DFT results

With r²SCAN ΔSCF, we obtain for the nearest metal to an H on metal at an O vacancy holding one H (charge +1) in amorphous In-Ga-Zn-O (In:Ga:Zn = 1:1:2) (remark: not checked against measurements; a learned potential made the glass; some sites include a lasting rearrangement of the glass) a scatter (1σ) of the core-level Ga 2p binding-energy shift (over 5 sites where that is Ga) of 0.22 eV and a scatter (1σ) of the core-level Zn 2p binding-energy shift (over 9 sites where that is Zn) of 0.25 eV. With LAK ΔSCF on r²SCAN geometries, we obtain for the metal atom (of those within 4 Å) whose 1s level changes most at interstitial H (charge +1) in a-InGaZnO4 (remark: not checked against measurements; a learned potential made the glass; some sites include a lasting rearrangement of the glass) a scatter (1σ) of the core-level Ga 2p binding-energy shift (over 25 sites where that is Ga) of 0.23 eV and a scatter (1σ) of the core-level In 3d binding-energy shift (over 11 sites where that is In) of 0.24 eV. With LAK ΔSCF on r²SCAN geometries, we obtain for the nearest metal to an H on metal at an O vacancy holding one H (charge +1) in amorphous In-Ga-Zn oxide (In:Ga:Zn = 5:1:3) (remark: not checked against measurements; a learned potential made the glass) a scatter (1σ) of the core-level Ga 2p binding-energy shift (over 4 sites where that is Ga) of 0.26 eV. With LAK ΔSCF on r²SCAN geometries, we obtain for a metal with a share of the trapped electrons at interstitial H (charge -1; with two electrons trapped on metals) in amorphous In-Ga-Zn-O (In:Ga:Zn = 3:1:1) (remark: not checked against measurements; a learned potential made the glass; most sites may ionize in a larger cell; some sites include a lasting rearrangement of the glass; most sites are probably less stable than at charge +1) a scatter (1σ) of the core-level Ga 2p binding-energy shift (over 5 sites where that is Ga) of 0.26 eV. With HSE06 ΔSCF on r²SCAN geometries, we obtain for the nearest metal to an H on metal at an O vacancy holding one H (charge -1; with two electrons trapped on metals) in amorphous ternary oxide containing indium and gallium in a mole ratio of 1 to 2 (remark: not checked against measurements; a learned potential made the glass; some sites may ionize in a larger cell; most sites are probably less stable than at charge +1) a scatter (1σ) of the core-level Ga 2p binding-energy shift (over 4 sites where that is Ga) of 0.33 eV. With r²SCAN ΔSCF, we obtain for the nearest metal to an H on metal at an O vacancy holding one H (charge -1; with two electrons trapped on metals) in amorphous In-Ga-Zn-O (In:Ga:Zn = 2:3:1) (remark: not checked against measurements; a learned potential made the glass; most sites may ionize in a larger cell; some sites include a lasting rearrangement of the glass; most sites are probably less stable than at charge +1) a scatter (1σ) of the core-level Ga 2p binding-energy shift (over 6 sites where that is Ga) of 0.24 eV. Calculations on a metal with a share of the trapped electrons at an O vacancy holding one H (charge -1; with two electrons trapped on metals) in amorphous In-Ga-Zn-O (In:Ga:Zn = 1:3:6) with r²SCAN ΔSCF (remark: not checked against measurements; a learned potential made the glass; some sites may ionize in a larger cell; some sites aren't minima in HSE06; some sites include a lasting rearrangement of the glass; most sites are probably less stable than at charge +1) yield a scatter (1σ) of the core-level Ga 2p binding-energy shift (over 7 sites where that is Ga) of 0.20 eV. Calculations on a metal with a share of the trapped electrons at interstitial H (charge -1; with two electrons trapped on metals) in amorphous In-Ga-Zn-O (In:Ga:Zn = 4:2:3) with r²SCAN ΔSCF (remark: not checked against measurements; a learned potential made the glass; some sites include a lasting rearrangement of the glass; most sites are probably less stable than at charge +1) yield a scatter (1σ) of the core-level Ga 2p binding-energy shift (over 4 sites where that is Ga) of 0.19 eV. Calculations on a metal with a share of the trapped electrons at an O vacancy holding one H (charge -1; with two electrons trapped on metals) in a-Ga2O3 with r²SCAN ΔSCF (remark: not checked against measurements; a learned potential made the glass; some sites include a lasting rearrangement of the glass; most sites are probably less stable than at charge +1) yield a scatter (1σ) of the core-level Ga 2p binding-energy shift (over 22 sites where that is Ga) of 0.30 eV. Calculations on the nearest metal to an H on metal at interstitial H (charge -1) in amorphous In-Ga-Zn oxide (In:Ga:Zn = 1:3:2) with HSE06 ΔSCF on r²SCAN geometries (remark: not checked against measurements; a learned potential made the glass; some sites include a lasting rearrangement of the glass; most sites probably have a lower form) yield a scatter (1σ) of the core-level Ga 2p binding-energy shift (over 6 sites where that is Ga) of 0.30 eV and a scatter (1σ) of the core-level In 3d binding-energy shift (over 4 sites where that is In) of 0.40 eV. Calculations on the nearest metal to an H on metal at an O vacancy holding one H (charge +1) in amorphous ternary oxide containing gallium and zinc in a mole ratio of 2 to 1 with r²SCAN ΔSCF (remark: not checked against measurements; a learned potential made the glass; some sites include a lasting rearrangement of the glass) yield a scatter (1σ) of the core-level Ga 2p binding-energy shift (over 6 sites where that is Ga) of 0.47 eV. Calculations on the nearest metal to an H on metal at an O vacancy holding one H (charge -1; with two electrons trapped on metals) in amorphous ternary oxide containing indium and gallium in a mole ratio of 1 to 5 with r²SCAN ΔSCF (remark: not checked against measurements; a learned potential made the glass; some sites include a lasting rearrangement of the glass; most sites are probably less stable than at charge +1) yield a scatter (1σ) of the core-level Ga 2p binding-energy shift (over 6 sites where that is Ga) of 0.19 eV.